First-principles data

crystal  case  method  remark  result
vapor-phase conversion of IrCl(CO)3 and Si2H6 into IrH(CO)3 and SiH3SiH2Cl by exchange of ligands  -  PBE0-D3(BJ)//ωB97X-D3(BJ)  not checked against measurements  enthalpy of reaction at 298 K -18.1 kJ/mol
vapor-phase conversion of PtHF5 and SiH4 into PtH2F4 and SiH3F by exchange of ligands  -  CCSD(T)//ωB97X-D3(BJ)  not checked against measurements; a large T1 diagnostic; a species has a lower, rearranged form; strong spin-orbit coupling is left out  enthalpy of reaction at 298 K -634.4 kJ/mol
gas-phase conversion of Nb(NH2)3F2 to Nb(NH2)4F via protonolysis by NH3 with release of HF  -  PW6B95-D3(BJ)//ωB97X-D3(BJ)  the same calculation in ωB97M-V missed its lab check on transition metals' reaction enthalpies  enthalpy of reaction at 298 K 100.7 kJ/mol
gas-phase abstraction Pt(MeCp)(CH3)3 + F → Pt(MeCp)(CH2)(CH3)2 + HF  -  PBE0-D3(BJ)//ωB97X-D3(BJ)  the same calculation in ωB97M-V missed its lab check on transition metals' reaction enthalpies  enthalpy of reaction at 298 K -146.8 kJ/mol
abstraction reaction SiH3N(CH3)2 + Br → SiH2N(CH3)2 + HBr in the gas phase  -  r²SCAN-D4//ωB97X-D3(BJ)  -  enthalpy of reaction at 298 K -12.3 kJ/mol
AlF3 + (CH3)3CNH2 → Al((CH3)3CNH)F2 + HF (protonolysis, gas phase)  -  r²SCAN-D4//ωB97X-D3(BJ)  -  enthalpy of reaction at 298 K 78.6 kJ/mol
gas-phase reaction of Al(CH3CH(CH3)O)(CH3)2 with HBr to form Al(CH3)2Br and CH3CH(CH3)OH  -  CCSD(T)//ωB97X-D3(BJ)  -  enthalpy of reaction at 298 K -24.9 kJ/mol
vapor-phase conversion of WH3Br2 and AlH3 into WH4Br and AlH2Br by exchange of ligands  -  PW6B95-D3(BJ)//ωB97X-D3(BJ)  not checked against measurements; strong spin-orbit coupling is left out  enthalpy of reaction at 298 K 0.6 kJ/mol
the gas-phase protolysis ScH2Br + H2 → ScH3 + HBr  -  r²SCAN-D4//ωB97X-D3(BJ)  the same calculation in ωB97M-V missed its lab check on transition metals' reaction enthalpies  enthalpy of reaction at 298 K 229.8 kJ/mol
gas-phase ligand exchange MoOCl4 + Al(N(CH3)2)3 → MoO(N(CH3)2)Cl3 + Al(N(CH3)2)2Cl  -  r²SCAN-D4//ωB97X-D3(BJ)  not checked against measurements  enthalpy of reaction at 298 K -119.1 kJ/mol
gas-phase oxidative addition Ru(cymene) + H2S → RuH(cymene)(SH)  cymene: p-cymene  ωB97M-V//ωB97X-D3(BJ) (ωB97X-V for some structures)  this method missed its lab check on transition metals' reaction enthalpies  enthalpy of reaction at 298 K -236.4 kJ/mol; reaction free energy ΔG at 100 °C and 1 bar -171.2 kJ/mol; reaction free energy ΔG at 200 °C and 1 bar -153.4 kJ/mol; reaction free energy ΔG at 300 °C and 1 bar -135.7 kJ/mol; reaction free energy ΔG at 400 °C and 1 bar -118.1 kJ/mol
gas-phase addition WOF4 + SiH3N(CH3)2 → W(N(CH3)2)(SiH3O)F4  -  ωB97M-V//ωB97X-D3(BJ) (ωB97X-V for some structures)  not checked against measurements  enthalpy of reaction at 298 K -75.8 kJ/mol; reaction free energy ΔG at 100 °C and 1 bar -20.2 kJ/mol; reaction free energy ΔG at 200 °C and 1 bar -3.8 kJ/mol; reaction free energy ΔG at 300 °C and 1 bar 12.7 kJ/mol; reaction free energy ΔG at 400 °C and 1 bar 29.2 kJ/mol
vapor-phase conversion of RuH2(PF3)3 into RuH3(SiHCl2)(PF3)3 via SiH2Cl2 oxidative addition  -  ωB97M-V//ωB97X-D3(BJ)  this method missed its lab check on transition metals' reaction enthalpies  enthalpy of reaction at 298 K -137.3 kJ/mol; reaction free energy ΔG at 100 °C and 1 bar -65.5 kJ/mol; reaction free energy ΔG at 200 °C and 1 bar -45.2 kJ/mol; reaction free energy ΔG at 300 °C and 1 bar -24.9 kJ/mol; reaction free energy ΔG at 400 °C and 1 bar -4.7 kJ/mol
the gas-phase abstraction Rh(EtCp)(CO)2 + F → Rh(cyclo[C(CH2CH2)CHCHCHCH])(CO)2 + HF  -  ωB97M-V//ωB97X-D3(BJ)  this method missed its lab check on transition metals' reaction enthalpies  enthalpy of reaction at 298 K -137.4 kJ/mol; reaction free energy ΔG at 100 °C and 1 bar -146.8 kJ/mol; reaction free energy ΔG at 200 °C and 1 bar -149.7 kJ/mol; reaction free energy ΔG at 300 °C and 1 bar -152.8 kJ/mol; reaction free energy ΔG at 400 °C and 1 bar -155.9 kJ/mol
gas-phase conversion of Zr(CH3O)3Cl to Zr(CH3O)4 via protonolysis by CH3OH with release of HCl  -  CCSD(T)//ωB97X-D3(BJ)  the same calculation in ωB97M-V missed its lab check on transition metals' reaction enthalpies  enthalpy of reaction at 298 K 34.3 kJ/mol
the gas-phase protolysis BCl2I + HI → BClI2 + HCl  -  CCSD(T)//ωB97X-D3(BJ)  -  enthalpy of reaction at 298 K 20.6 kJ/mol
the gas-phase abstraction V(N(CH3)2)4 + OH → V(CH3NCH2)(N(CH3)2)3 + H2O  -  PW6B95-D3(BJ)//ωB97X-D3(BJ)  the same calculation in ωB97M-V missed its lab check on transition metals' reaction enthalpies; a ground state's spin is unsure  enthalpy of reaction at 298 K -154.6 kJ/mol
gas-phase conversion of Ti(OH)3Cl to Ti(OH)4 via protonolysis by H2O with release of HCl  -  PBE0-D3(BJ)//ωB97X-D3(BJ)  the same calculation in ωB97M-V missed its lab check on transition metals' reaction enthalpies  enthalpy of reaction at 298 K 35.2 kJ/mol
gas-phase abstraction TaH3Cp2 + Cl → TaH2Cp2 + HCl  -  ωB97M-V//ωB97X-D3(BJ)  this method missed its lab check on transition metals' reaction enthalpies; strong spin-orbit coupling is left out  enthalpy of reaction at 298 K -172.2 kJ/mol; reaction free energy ΔG at 100 °C and 1 bar -183.0 kJ/mol; reaction free energy ΔG at 200 °C and 1 bar -185.9 kJ/mol; reaction free energy ΔG at 300 °C and 1 bar -188.7 kJ/mol; reaction free energy ΔG at 400 °C and 1 bar -191.4 kJ/mol
the gas-phase oxidative addition WCp2 + SiH2Cl2 → W(SiH2Cl)Cp2Cl  -  ωB97M-V//ωB97X-D3(BJ)  this method missed its lab check on transition metals' reaction enthalpies; strong spin-orbit coupling is left out  enthalpy of reaction at 298 K -179.4 kJ/mol; reaction free energy ΔG at 100 °C and 1 bar -106.2 kJ/mol; reaction free energy ΔG at 200 °C and 1 bar -86.4 kJ/mol; reaction free energy ΔG at 300 °C and 1 bar -66.7 kJ/mol; reaction free energy ΔG at 400 °C and 1 bar -47.1 kJ/mol
gas-phase conversion of MoCl3F3 to MoCl4F2 via protonolysis by HCl with release of HF  -  ωB97M-V//ωB97X-D3(BJ)  this method missed its lab check on transition metals' reaction enthalpies  enthalpy of reaction at 298 K 26.2 kJ/mol; reaction free energy ΔG at 100 °C and 1 bar 31.5 kJ/mol; reaction free energy ΔG at 200 °C and 1 bar 33.1 kJ/mol; reaction free energy ΔG at 300 °C and 1 bar 34.6 kJ/mol; reaction free energy ΔG at 400 °C and 1 bar 36.2 kJ/mol
vapor-phase conversion of Ta(CH3O)5 and NH2 into Ta(CH3O)4(HCHO) and NH3 by an abstraction mechanism  -  r²SCAN-D4//ωB97X-D3(BJ)  the same calculation in ωB97M-V missed its lab check on transition metals' reaction enthalpies  enthalpy of reaction at 298 K -60.3 kJ/mol
vapor-phase oxidative addition of PH3 at the metal center of Ru(dmbd)(CO)2 leading to RuH(dmbd)(PH2)(CO)2  dmbd: 2,3-dimethylbutadiene  ωB97M-V//ωB97X-D3(BJ)  this method missed its lab check on transition metals' reaction enthalpies; a species has a lower, rearranged form  enthalpy of reaction at 298 K -60.1 kJ/mol; reaction free energy ΔG at 100 °C and 1 bar 0.7 kJ/mol; reaction free energy ΔG at 200 °C and 1 bar 16.7 kJ/mol; reaction free energy ΔG at 300 °C and 1 bar 32.6 kJ/mol; reaction free energy ΔG at 400 °C and 1 bar 48.1 kJ/mol
the gas-phase oxidative addition Cu(acac) + HI → CuH(acac)I  acac: acetylacetonate  r²SCAN-D4//ωB97X-D3(BJ)  the same calculation in ωB97M-V missed its lab check on transition metals' reaction enthalpies; a species has a lower, rearranged form; a species is a high-lying triplet, not what would really form  enthalpy of reaction at 298 K 7.6 kJ/mol